Calculated properties

Formula & Space group & System & Functional & Remark & Surface energy [J/m²] \\
\hline
GaAgMgBa & R3m, No. 160 & (11-20) surface, slab thickness = 9.4 Å & HSE03+SOC & doubtful: it includes the strain energy of another functional's geometry & 0.59 \\